{"compound": "monoclinic BiGeLa4Pb2Sr", "space_group": "C2/m, no. 12", "system": "(11-3) surface plane", "method": "r2SCAN", "work function [eV]": 3.1}
{"compound": "trigonal HgIn2S2", "space_group": "P-3m1, no. 164", "method": "HSE06", "theoretical band gap [eV]": 1.0}